formula & space group & method & highest longitudinal-optic (LO) polar mode frequency [cm-1] \\
\hline
SnEuF$_{7}$ & #4 & r2SCAN and HSE06 & 642 \\
MgGaON & Pca21 & r²SCAN & 748 \\
SnAlSbO$_{6}$ & #163 & r²SCAN & 785 \\
MnCu$_{2}$SiS$_{4}$ & #31 & r2SCAN and PBEsol+U & 533 \\
HfTl$_{2}$Se$_{3}$ & #11 & r2SCAN and r2SCAN+rVV10 & 217 \\
CuTaS3 & Pnma & r²SCAN & 433 \\
BaNiSe$_{2}$O$_{8}$ & #148 & r2SCAN+U and HSE06 & 910 \\
neodymium magnesium titanate (Nd$_{2}$MgTiO$_{6}$) & #14 & r²SCAN & 685 \\